formula  system  functional  remark  stable charge across the gap of 4H-SiC [e]
oxygen vacancy close to the interface between SiO₂ and the polar faces of 4H-SiC (model 3)  a-SiO₂/4H-SiC(000-1) C-face, interface 2, 3.1 Å into the a-SiO₂, site bonded to 2 Si  TASK  one site in one model; shallow levels aren't counted  0.00